Computed values

compound, space group, system, method, remark, result
pristine copper (111) substrate, -, "I atom (in ISi; bonded to Si) of reacted SiI4 (split into ISi (on Cu) and 3 × I (on Cu)), coverage 1.14 per nm²", r2SCAN ΔSCF on r2SCAN+rVV10 geometries, "its lab check passed, but had no case like this; other products may be lower; a charge-transfer final state, so the main line may lie higher", "core-level I 3d5/2 binding energy (from the Fermi level, calibrated to one measured line) 619.58 eV"
hydrogen-passivated Si0.5Ge0.5(100)-2×1 surface (one H on each dimer atom), -, "reacted CO (inserted into a surface Ge-Si bond), coverage 0.82 per nm²", r2SCAN on r2SCAN+rVV10 geometries, one random arrangement of the alloy; other products may be lower, shift of the vacuum level by the adsorbate (relative to the adsorbate-free surface) 0.41 eV
gaseous GeCl3(OSiMe3), -, name: trichloro(trimethylsiloxy)germane, binary-encounter-Bethe (BEB) theory on Hartree-Fock orbitals with an ωB97M-V threshold, not checked against measurements, total electron-impact ionization cross section at 12 eV 0.355 Å²; total electron-impact ionization cross section at 15 eV 2.00 Å²; total electron-impact ionization cross section at 20 eV 7.62 Å²; total electron-impact ionization cross section at 30 eV 15.7 Å²; total electron-impact ionization cross section at 50 eV 22.5 Å²; total electron-impact ionization cross section at 70 eV 24.0 Å²
a-InGaZnO4 obtained at a quenching rate of 270 K ps⁻¹, -, "Zn atom (bonded to 4 O; 3.60 Å from the defect) at interstitial H (charge -1; as a hydroxyl; nearest metals In at 2.5 Å, In at 2.5 Å, In at 2.8 Å, Zn at 2.8 Å and In at 3.0 Å)", HSE06 on r2SCAN geometries, "such values missed their lab check; a learned potential made the glass; metals trap two of the electrons, and in HSE06 such forms are almost never as stable as charge +1", quadrupole coupling C_Q of ⁶⁷Zn 21.6 MHz
a single Ni adatom on Co(0001), -, unreacted with the surface, r2SCAN+rVV10, this method missed its lab check, binding energy against the free atom (positive if bound) 3.78 eV
short-circuited Rh(001)/PbTiO3(001)/Rh(001) capacitor with a tetragonal P4mm film, -, "17 cation planes thick, ending in PbO, fcc Rh strained to fit the film, abrupt single-domain model", r2SCAN+rVV10, not checked against measurements, lower principal strain of the electrode to fit the film (positive if tensile) 2.2 %; higher principal strain of the electrode to fit the film (positive if tensile) 2.2 %
gas-phase dissociative ionization e⁻ + HfCl2(OMe) → HfCl(OMe)⁺ + Cl + 2 e⁻, -, -, CCSD(T)//ωB97X-D3(BJ), not checked against measurements, thermochemical threshold energy at 0 K 11.99 eV
"dried amorphous SiO2 surface with strained, exposed Si and a free OH density of 1.4 nm⁻²", -, "intact adsorbed HNMe2, coverage 0.69 per nm²", r2SCAN on r2SCAN+rVV10 geometries, "one small patch, and a learned potential made the glass; the surface is metastable, as it has a lower form", shift of the vacuum level by the adsorbate (relative to the adsorbate-free surface) -1.11 eV
gaseous RhF4, -, name: rhodium tetrafluoride, ωB97X-D3(BJ), -, zero-point energy 0.236 eV; lowest harmonic wavenumber 38 cm-1; highest harmonic wavenumber 746 cm-1
Pd2B, "Pnnm, no. 58", "r2SCAN structure, axes c < a < b", HSE06 + Boltzmann transport with a constant mean free path, the same calculation in r2SCAN missed its lab check; so anisotropic that a polycrystal's value can lie far from the mean, apparent carrier density from the size of the mean Hall coefficient at 295 K 6.21 ×10²² cm⁻³; Hall mobility at 295 K per nm of mean free path 0.820 cm²/(V s)
Ga-doped zinc-blende Al0.67Sc0.33N (8.33% of cations replaced), -, "stress-free, one quasi-random Al28Sc16Ga4N48 cell", DFT-PBEsol, -, lattice constant a 4.542 Å
non-crystalline Ga-Zn oxide of metal composition Ga:Zn = 1:5, -, "Zn atom (bonded to 4 O at 1.93 to 2.05 Å) (the higher in coupling of 2 such), defect-free, quenched sample 2", DFT-r2SCAN, such values missed their lab check; a learned potential made the glass, quadrupole coupling C_Q of ⁶⁷Zn 21.2 MHz; field-gradient asymmetry η 0.73